DFT results

Calculations on B on Mg's site next to Sc on Mg's site in MgO (space group Fm-3m) (charge -1, spin 1/2, about Cs symmetry, nucleus: B with 1 O at 1.37 Å, 2 Mg at 2.33 Å and 1 Sc at 2.38 Å, part of the defect and with the most spin) with r2SCAN on HSE06 geometries yield a nuclear quadrupole coupling constant of ¹¹B of 4.10 MHz and a local spin population from Voronoi analysis of 0.578 electrons.
Calculations on a substitutional carbon impurity at the boron site complexed with a substitutional carbon impurity at the nitrogen site in h-boron nitride (space group P6<sub>3</sub>/mmc, no. 194) (at the measured lattice, charge +1, spin 1/2, about C2v symmetry, nucleus: B with 3 N at 1.43 to 1.51 Å, 2.85 Å from the atom with the most spin, mean of 2 alike) with HSE06 yield a nuclear quadrupole coupling constant of ¹¹B of 3.58 MHz, an EFG asymmetry parameter η of 0.38, a local spin population from Voronoi analysis of 0.005 electrons and a p contribution to the site's PAW-sphere spin magnetisation of 0.003 electrons.
Calculations on a substitutional boron impurity at the silicon site complexed with a substitutional vanadium impurity at the silicon site in 4H-silicon carbide (4H polytype, charge -1, spin 1/2, on the hexagonal site of Si and the quasi-cubic site of Si, about C1 symmetry, nucleus: B with 4 C at 1.73 to 1.79 Å, part of the defect, 3.0 Å from the atom with the most spin) with HSE06 yield a nuclear quadrupole coupling constant of ¹¹B of 0.28 MHz, an EFG asymmetry parameter η of 0.20, a local spin population from Voronoi analysis of 0.014 electrons, a s-orbital spin population in the atom's PAW sphere of 0.004 electrons and a p contribution to the site's PAW-sphere spin magnetisation of 0.009 electrons.